Simulation summary

reaction of SnCl4 with SiHCl3 to form Sn(SiCl3)Cl3 and HCl in the gas phase by r²SCAN-D4//ωB97X-D3(BJ) (remark: not checked against measurements) → enthalpic barrier at 298 K from infinitely separated reactants along the singlet reaction path 191.7 kJ mol⁻¹
Ag1 Ca2 Pd2 [Immm, orthorhombic], crystal structure from r²SCAN, cell edges a, b, c in order of increasing length by DFT-HSE06 → ballistic-limit conductance per cross-sectional area, current crossing the (111) plane 0.469 ×10¹⁵ S/m²
4H-SiC(0001) surface with one OH group bonded to each topmost Si, reaction OH* + aniline → NHPh* + H2O, in-plane cell area 0.98 nm² by r²SCAN+rVV10 (remark: an unconfirmed saddle; on the hexagonally stacked one of this polytype's two terraces) → net Bader charge of the reacting Si atom at the TS 2.94 e, net Bader charge of the reacting O atom at the TS -1.40 e, net Bader charge of the reacting N atom at the TS -1.54 e, net Bader charge of the reacting H atom at the TS 0.61 e
amorphous In-Zn oxide (In:Zn = 1:2), O atom (bonded to 1 In and 2 Zn; 2.83 Å from the defect) at interstitial H (charge -1; as a hydroxyl; nearest metals Zn at 2.4 Å, In at 2.4 Å, In at 2.8 Å, Zn at 3.0 Å and In at 3.0 Å) by DFT-r2SCAN (remark: not checked against measurements; a learned potential made the glass; it may ionize in a larger cell; metals trap two of the electrons, and in HSE06 such forms are almost never as stable as charge +1; without the cell's charged background, about 0.2 eV higher per unit of positive charge; with the core hole its sign may differ) → initial-state O 1s core-level binding energy shift relative to the O average in the defect-free film -0.29 eV, change in the atom's initial-state O 1s binding energy on introducing the defect 0.01 eV
Mo(acac)3 adsorbed on Mo(110), acac: acetylacetonate by r²SCAN+rVV10//rev-vdW-DF2 (remark: the same calculation in rev-vdW-DF2 missed its lab check on binding energies) → Gibbs free energy change on adsorption (harmonic) at 200 °C and 10 Pa -5.51 eV, Gibbs free energy change on adsorption (harmonic) at 300 °C and 10 Pa -5.10 eV, Gibbs free energy change on adsorption (harmonic) at 400 °C and 10 Pa -4.68 eV
S substituting for Al at the Σ5 (310)[001] symmetric tilt grain boundary in CsCl-type RhAl, one solute atom per 0.84 nm² by DFT-PBEsol (remark: not checked against measurements) → effect of solute on work of separation, per solute atom, Rice-Wang (positive = cohesion-enhancing, negative = embrittling), ground-state solute site on either fracture surface -1.87 eV
HfCl4 adsorbate on a bare silicon (100) substrate, p(2×2) buckled-dimer surface, coverage 0.85 × 10¹⁴ cm⁻², molecular state by RPA+rSE@PBEsol//r²SCAN+rVV10 (remark: not checked against measurements; at best metastable, as a reacted form is lower in r2SCAN+rVV10) → Ead (negative values indicate attraction to the surface) -1.67 eV
amorphous WO3 with 4.1 × 10¹⁴ OH/cm² (model of W native oxide), reaction MoCl5 → MoCl4* + Cl*, 1.46 nm² supercell, gas pressure 10 Pa by transition-state theory on r²SCAN+rVV10 (remark: this method missed its lab check on sticking probabilities; one patch of a glass that a learned potential made; the product can fall back, so it assumes a further step that takes 1 s; the saddle may be that of another motion; with estimated vibrations) → log10 of the site-normalized net reaction rate in s⁻¹ at 150 °C, with competing channels neglected -3.0, log10 of the site-normalized net reaction rate in s⁻¹ at 250 °C, with competing channels neglected -3.6, log10 of the site-normalized net reaction rate in s⁻¹ at 350 °C, with competing channels neglected -5.2, log10 of the site-normalized net reaction rate in s⁻¹ at 450 °C, with competing channels neglected -6.3
P63mc phase of ZnO incorporating 2.6×10²¹ I atoms per cm³ in place of 6.25% of its O atoms, periodic dopants in charge state q = 0, undoped lattice parameters from r2SCAN, w/o SOC by TASK on r²SCAN geometries (remark: not checked against measurements) → spectral weight retained by the unfolded band at EF 63 %, I band character at EF 1.4 %, pre-doping band weight on the replaced atom at EF 3.6 %
fluorinated (-111) facet of m-ZrO2 carrying 18.0 F per square nanometre, reaction Zr* + 4 F* + 2 CH4(g) → Zr vacancy + ZrF2(CH3)2(g) + 2 HF(g) at a top Zr atom (originally bonded to already come out onto the surface, 6.4 Å from its site, and has 6 F), rebuilt surface structure, A_cell = 1.33 nm² by rev-vdW-DF2//r²SCAN+rVV10 (remark: r2SCAN+rVV10 missed its lab check on which materials etch; the surface has many rebuilt forms, and lower ones may exist; the surface is metastable, as it has a lower form) → energy of the overall reaction per atom removed 6.78 eV
a free-standing (10-10) film of 9 cation layers cut from α (corundum, R-3c) Al2O3, indexed on a 4.8 × 4.8 × 13.0 Å cell, bare by one-shot HSE06 on r²SCAN+rVV10 orbitals and geometries (remark: this method missed its lab check; the k-mesh can miss a band edge) → depth of the bulk valence band maximum below the average of the two surface vacuum levels 8.70 eV
bare (001) face of tetragonal-phase SrTiO3, terminated by a SrO plane, etch step Cl2(g) → Cl (on 1 O and 2 Sr) + Cl (on 2 Sr) (Cl2 breaking its Cl-Cl bond), 1.21 nm² slab cell by ωB97M-V//r²SCAN+rVV10 (remark: not checked against measurements) → ΔE_rxn (separated reactants → product) -2.13 eV
adsorbate-free Ru(0001), band of the Ru-O stretch of O bonded to Mo and Ru (one mode per cell) at the reacting site after the step MoO2Cl2 → MoOCl2* + O*, 1.0 nm² per periodic cell by rev-vdW-DF2 (remark: not checked against measurements; the product may have lower forms) → IR intensity per cell with the field normal to the surface 0.1 km/mol
a free-standing (110) film of 3 cation layers cut from tetragonal (P42/nmc) ZrO2, indexed on a 3.6 × 3.6 × 5.2 Å cell, bare by r²SCAN+rVV10 (remark: not checked against measurements; the film left that phase as it relaxed, and what it became depends on the search; the k-mesh can miss a band edge) → average ionization potential of the two surfaces 7.50 eV, mean electron affinity of the two faces 3.33 eV, computed E_gap (counting any surface states) 4.2 eV
gas-phase adduct of InF3 with HI preceding protonolysis to InF2I and HF, multiplicity: singlet by ωB97X-D3(BJ) → entropy difference ΔS vs. free reactants (298 K, 1 bar) -109.7 J/(mol K), Hirshfeld group charge Q of the atoms originating from the first reactant -0.33 e
B2 PdAl [Pm-3m, cubic] by RPBE (remark: not checked against measurements) → (ħω_p)² 63.2 eV²
alpha-GaN, Ti-on-Ga substitution (Ti_Ga), net magnetization 0 μB (q = +1), 1 μB (q = 0) by DFT-r2SCAN (remark: one charge would lose its carrier to a band; such energies were too low in their lab check) → optical ionization energy (vertical) for electron detrapping from charge 0 0.32 eV, photon energy of vertical emission on hole capture at charge 0, if radiative 2.04 eV
gas-phase ion-pair formation e⁻ + Si(OH)2(OMe) → Si(OH)2⁺ + OCH3⁻ + e⁻ by PBE0-D3(BJ)//ωB97X-D3(BJ) (remark: not checked against measurements) → thermodynamic threshold energy at 0 K 10.37 eV
the gas-phase reaction CrO2Br2 → CrO2Br + Br by CCSD(T)//PBE0-D3(BJ) (remark: the program warned about an electronic state; a large T1 diagnostic) → ΔH_diss(298 K) of the bond 239.6 kJ mol⁻¹
pristine TiN(100) compared to amorphous Si3N4 bearing NH2 (4.3 nm⁻²) and NH (4.3 nm⁻²), initial uptake of tricarbonyl(trimethylenemethane)ruthenium after the inhibitor hexanethiol (100 Pa; a layer with a one-molecule gap in each cell wherever it stays), partial pressure of the precursor: 10 Pa by transition-state theory on rev-vdW-DF2//r²SCAN+rVV10 (no better than guessing on published processes) (remark: this method missed its lab check on sticking probabilities; first steps on ideal surfaces, not a film's selectivity; one patch of a glass that a learned potential made; the limits are for a further step that takes 1 s or no time; the slab has a lower form; this approach missed its lab check on selectivity; uptake on Si3N4 is rough; uptake on TiN(100) is rough) → lower limit of lg(r_TiN(100)/r_Si3N4) at 150 °C -29.9, lower limit of lg(r_TiN(100)/r_Si3N4) at 250 °C -24.6, lower limit of lg(r_TiN(100)/r_Si3N4) at 350 °C -20.9, upper limit of log10 of the uptake rate on TiN(100) over that on Si3N4 at 150 °C -17.0, upper limit of log10 of the uptake rate on TiN(100) over that on Si3N4 at 250 °C -12.8, upper limit of log10 of the uptake rate on TiN(100) over that on Si3N4 at 350 °C -11.1
gaseous SnF4(PMe3), name: tetrafluoro(trimethylphosphine)tin by ωB97M-V//ωB97X-D3(BJ) → Sn 5s weight in the excess-electron MO of the relaxed anion 37 %, F 2p weight in the excess-electron MO of the relaxed anion 23 %, Sn 5p weight in the excess-electron MO of the relaxed anion 20 %, P 3p weight in the excess-electron MO of the relaxed anion 6 %, contribution from outside the free atoms' occupied shells to the extra electron's orbital in the optimised anion 5 %, r.m.s. radius of the attached electron's orbital in the geometry-optimised anion 2.1 Å
unsupported 3-cation-layer (101) slab cleaved from ferroelectric o-HfO2 (Pca21), polar axis [001], no adsorbates, faces labeled by the initial (as-cut) polarization direction by one-shot HSE06 on r²SCAN+rVV10 orbitals and geometries (remark: not checked against measurements) → ΔE_bulk of the parent phase relative to the m-phase (P21/c) 71.9 meV per cation
the reaction SiH2Cl2* → SiHCl2* + H* on Ni-terminated δ-Ni2Si(100) (axes b < a < c) by harmonic transition-state theory on rev-vdW-DF2 (remark: this method missed its lab check on barriers; it probably has a faster way to split) → base-10 logarithm of the forward reaction rate constant in s⁻¹ at 200 °C 12.6, base-10 logarithm of the forward reaction rate constant in s⁻¹ at 300 °C 12.6, base-10 logarithm of the forward reaction rate constant in s⁻¹ at 400 °C 12.7, log10 of the reverse reaction rate per site in s⁻¹ at unit coverages and 300 °C 10.8, log10 of the reaction probability per incident gas molecule at 300 °C 0.0
CHNH2(ad) → CNH2(ad) + H(ad) on β-Mo2N(001) (Mo/N-terminated) by rev-vdW-DF2 → length of the breaking C-H bond in the transition state 1.42 Å, abs(ν_imag) at the TS, rigid slab 660 cm⁻¹, transition-state net Bader charge of the adsorbate -0.84 e, ZPVE correction to the forward barrier height -0.13 eV
clean Ge(001)-2×1, strained by −1.5% in its plane, reaction SiH2Cl2(g) → SiH2Cl* + Cl* (dissociative adsorption; the two halves go to facing atoms of two dimer rows) at whichever two nearby dimer atoms give the lowest path (bare Ge and bare Ge), 2.48 nm² cell by r²SCAN+rVV10 → Si–Ge distance for the bond formed in the reaction, in the product 2.39 Å, Cl–Ge distance for the bond formed in the reaction, in the product 2.22 Å
initially bare rutile TiO2(110), after replacing 1.7 O per nm² by 2 F each, reaction O(surface) + 2 HF(g) → 2 F(surface) + H2O(g), 1.15 nm² cell by r²SCAN+rVV10 (remark: not checked against measurements; a rebuilt layer, which a real surface needn't reach; sensitive to the slab's thickness) → mean ΔE_rxn from zero up to this coverage -1.99 eV, incremental reaction energy, averaged from 0.9 per nm² up to this coverage -1.92 eV
attack of HF2⁻, accompanied by NH4⁺, that cleaves the Si–O bond of Si(OH)F2-OSi(OH)3 (a molecular model of SiO2) in water, 1 M pre-complexed etchant, +3 explicit H2O, associative route by r²SCAN-D4/SMD//B3LYP-D4 (remark: this method missed its lab check) → free energy of the Si–O bond-breaking transition state TS4 relative to the isolated reactants at 25 °C -1.2 kJ mol⁻¹, relative free energy of the product complex (PC) at 25 °C, with the sum of the isolated reactants set to zero -20.8 kJ mol⁻¹
acac loss from adsorbed SiI3OC(CH3)(CHC(CH3)(O)), giving acac* + SiI3*, on Ni/Si-terminated NiSi(111), acac: acetylacetonate by optB88-vdW//rev-vdW-DF2 (remark: the same calculation in rev-vdW-DF2 missed its lab check; only an estimate, as no saddle converged) → Ea,app (from the gas-phase reactant) -1.96 eV
the gas-phase ion-pair formation e⁻ + SeH(iPr) → SeH⁻ + iPr⁺ + e⁻ by ωB97M-V//ωB97X-D3(BJ) (remark: not checked against measurements) → thermodynamic threshold energy at 0 K 7.69 eV
the gas-phase oxidative addition MoCp(CO)(NO) + CH3CH2I → Mo(C2H5)CpI(CO)(NO) by PBE0-D3(BJ)//ωB97X-D3(BJ) (ωB97X-V for some structures) (remark: the same calculation in ωB97M-V missed its lab check on activation energies; backside and radical paths weren't searched) → enthalpic barrier at 298 K from infinitely separated reactants along the singlet reaction path -6.5 kJ mol⁻¹
glassy InGaZnO4, O atom (bonded to 2 In and 1 Ga; 2.53 Å from the defect) at an O vacancy holding two H (charge +2; as one H on metal and a hydroxyl; the missing O was bonded to 2 Ga and 1 Zn; nearest metals Ga at 1.8 Å, Ga at 1.9 Å, Zn at 2.5 Å, Zn at 3.9 Å and Ga at 3.9 Å) by HSE06 on r²SCAN geometries (remark: such values missed their lab check; a learned potential made the glass) → NQCC C_Q for ¹⁷O 4.58 MHz
amorphous In-Ga-Zn oxide (In:Ga:Zn = 2:2:1), Zn atom (neighbours O at 1.89, 1.92, 1.95 and 2.09 Å; nearest metal Ga at 2.91 Å; 2.39 Å from the defect) at interstitial H (charge +1; as a hydroxyl; nearest metals Zn at 2.4 Å, Zn at 2.6 Å, In at 2.7 Å, In at 2.7 Å and In at 2.8 Å) by LAK ΔSCF on r²SCAN geometries (remark: not checked against measurements; a learned potential made the glass; without the cell's charged background, about 0.2 eV higher per unit of positive charge) → Zn 2p chemical shift in binding energy, referenced to the average of all Zn sites in the defect-free film 0.09 eV